First-principles data

TiMo2W3PtAl (space group P1) | r²SCAN-L | computed band gap Eg 0.00 eV
Ca2TiIr3 (space group P6_3/mmc), Mn at the Ti position, 1 of 6 replaced | PET-OMat-S (machine-learned potential) | substitutional energy 1.28 eV
W2Mo2Co (space group Cm) | PBEsol | net spin moment 0.33 μB per atom
YCuSi (space group Pmmm), neutral B interstitial, 24-atom cell, chemical potentials of the pure elements | LDA (remark: doubtful: it includes the strain energy of another functional's geometry) | defect formation enthalpy ΔHf 0.92 eV
W2MoGe3Si3 (110) surface (space group I4mm), d_slab = 4.6 Å | r²SCAN | specific surface energy 1.97 J m⁻²
BeCdHg6Se8 (space group P-42m), neutral Se vacancy (next to 1 Cd and 3 Hg), 32-atom supercell | SCAN0 | computed width of the largest electronic gap close to EF 1.979 eV | computed gap between the highest occupied and lowest unoccupied levels 1.979 eV
Ti2Pd2In (space group P4/mbm) | HSE06 | DOS within ~0.2 eV of EF 0.418 states/eV per atom
rubidium hexabromotellurate (Rb2TeBr6) (space group I4/m), I at the Br position (1-fold site), 1 of 24 replaced | r²SCAN | lattice parameter a 7.618 angstrom | c lattice constant 11.21 angstrom | average nearest-neighbor distance at the doped site 2.912 angstrom | atomic volume change ΔΩ/Ω0 1.271 %
Ni4Cu2Ag2In3Sn (space group Imm2) | r²SCAN | volume per atom 17.3 A^3/atom
HfW3C4 (space group C2/m), (010) surface, 7.8 Å film | r²SCAN | specific surface energy 2.96 J m⁻²
MgLaAgSi2 (space group I-4m2), neutral antisite Ag on the La sublattice, 25-atom cell, chemical potentials of the pure elements | PET-OMAD-S (machine-learned potential) | defect formation enthalpy ΔHf 3.48 eV
CsTiTe2 (001) surface (space group C2/c), d_slab = 11.8 Å | r²SCAN+D3(BJ) (remark: doubtful: it includes the strain energy of another functional's geometry) | specific surface energy 0.57 J m⁻²
Cr4Fe5 (space group I4/mmm), Co at the Cr position, 1 of 12 replaced | r²SCAN+rVV10 (remark: doubtful) | DOS within ~0.4 eV of EF 0.596 states/eV per atom | degree of spin polarisation around EF -0.43 % | net spin magnetization integrated over the cell 37.2 μB | maximum local spin moment 2.765 μB
Ti6SiC2N2 (space group C2/m) | r²SCAN | average bond length from C to its 6 closest atoms 2.177 angstrom | average bond length from Si to its 6 closest atoms 2.386 angstrom
MoP2 (space group Cmc21), Y substituting for Mo, 1 in 12 | r²SCAN | substitutional energy 0.82 eV
ordered In0.25Al0.75As0.25Sb0.75 (010) surface (space group Cm), d_slab = 4.3 Å | HSE06 | computed band gap Eg 2.10 eV
beta-Al2TiO5 (space group Cmcm) | PBEsol+DMFT | long-time d-shell moment in the paramagnet (maximum over sites) 0.020 μB | largest instantaneous d-shell moment m_inst 1.173 μB
ordered Hf0.5Zr0.5SSe (space group P2/m), neutral interstitial Hf, 24-atom supercell | HSE06+D3(BJ) | computed width of the largest electronic gap close to EF 0.487 eV | computed gap between the highest occupied and lowest unoccupied levels 0.000 eV
W2RuB2 (space group P4/mbm) | LAK | DOS within ~0.4 eV of EF 0.529 states/eV per atom
Ta2NbW3 (space group C2/m), Mo at the Ta position (site 2 of 3), 1 of 12 replaced | r²SCAN+SOC (remark: doubtful: it includes the strain energy of another functional's geometry) | substitutional energy -0.08 eV
Ru2Al3 (space group I4/mmm), Cu substituting for Al (next to 6 Al and 8 Ru), 1 in 15 | LDA (remark: doubtful: it includes the strain energy of another functional's geometry) | substitutional energy 2.15 eV
ordered Cd0.25Hg0.75Se0.5S0.5 (space group Cmm2) | PBEsol | volume per atom 27.0 A^3/atom
HgZn2SeTe2 (space group P3m1), Au at the Zn position (site 2 of 4), 1 of 12 replaced | HSE06 | computed width of the largest electronic gap close to EF 0.373 eV | computed gap between the highest occupied and lowest unoccupied levels 0.000 eV
Gd4RhIn (space group F-43m), Ge substituting for In, 1 in 4 | MACE-MPA-0 (machine-learned potential) | substitutional energy -0.15 eV